Formula  Space group  Theory  Remark  ΔE$_{mix}$ vs. I4/mmm CoCu$_{8}$ and I4/mmm RuCu$_{8}$ [meV per atom]
intermetallic CoRuCu$_{16}$  C2/m  DFT-HSE06  doubtful: the cells may be in different spin or electronic states, so their differences needn't come from the stated change  -15.19